Simulation summary

Compound  Case  Theory  Remark  Result
t-ZrO2:Bi (P42/nmc) with 12.5% Bi on the cation sublattice and 3.12% charge-compensating V_O on the O sublattice  relaxed lattice parameters and positions (zero stress), one Zr28Bi4O62 SQS, no configurational averaging  r2SCAN+rVV10  the tetragonal cell is distorted, and is tetragonal only on average  mean Z* of Bi 4.61 e; mean Z* of Zr 5.47 e; mean Z* of O -2.77 e
t-Hf0.5Zr0.5O2:Bi (P42/nmc) with 12.5% Bi on the cation sublattice and 3.12% charge-compensating V_O on the O sublattice  relaxed lattice parameters and positions (zero stress), one Hf14Zr14Bi4O62 SQS, no configurational averaging  r2SCAN+rVV10  the tetragonal cell is distorted, and is tetragonal only on average  mean Z* of Bi 4.55 e; mean Z* of Hf 5.32 e; mean Z* of Zr 5.42 e; mean Z* of O -2.72 e